Computed values

YCuO$_{3}$ (100) [Pnma, #62], slab thickness = 9.3 Å; GGA-PBEsol; calculated smallest direct gap 0.200 eV
GeSiN2O [Cc], (010) surface, 8.5 Å film; HSE; calculated smallest direct gap 3.908 eV